Crystal	Space group	Method	Remark	Result
CaMg2TcN4	Pmn21	HSE06	-	calculated smallest direct band-gap energy Eg,dir 1.35 eV
triclinic LiMn(PO4)2	P-1, #2	HSE06	-	calculated smallest direct band-gap energy Eg,dir 2.31 eV
NaLiPuCl5	C2/c	r2SCAN+U	-	calculated smallest direct band-gap energy Eg,dir 1.87 eV; calculated electronic band gap Eg with SOC included 1.74 eV
cubic Ba2TbReO6	Fm-3m, #225	HSE06	4f levels left out	calculated smallest direct band-gap energy Eg,dir 1.28 eV
tetragonal Ce4Y2O11	P-4m2, #115	HSE06	-	calculated smallest direct band-gap energy Eg,dir 3.50 eV; calculated electronic band gap Eg with SOC included 3.42 eV
orthorhombic KN5	Pnma, #62	HSE06	-	calculated smallest direct band-gap energy Eg,dir 7.53 eV; calculated electronic band gap Eg with SOC included 7.50 eV
C20H14Cl6Hg3N4	P-1	HSE06	-	calculated smallest direct band-gap energy Eg,dir 2.69 eV; calculated electronic band gap Eg with SOC included 2.52 eV; calculated SOC-corrected minimum direct gap 2.69 eV
trigonal FrTaTeO6	P312, #149	r2SCAN	-	calculated smallest direct band-gap energy Eg,dir 2.68 eV; calculated electronic band gap Eg with SOC included 2.60 eV; calculated SOC-corrected minimum direct gap 2.60 eV
C14H26Cl4Hg2N2O4P2S2	P-1	HSE06	-	calculated smallest direct band-gap energy Eg,dir 3.32 eV; calculated electronic band gap Eg with SOC included 3.33 eV; calculated SOC-corrected minimum direct gap 3.33 eV
Fr2CeAgBr6	Fm-3m	HSE06	-	calculated smallest direct band-gap energy Eg,dir 4.62 eV
triclinic BiFeVO5	P-1, #2	HSE06	-	calculated smallest direct band-gap energy Eg,dir 2.23 eV; calculated electronic band gap Eg with SOC included 2.11 eV
monoclinic Na2CaIrCl8	P2/m, #10	HSE06	-	calculated smallest direct band-gap energy Eg,dir 1.32 eV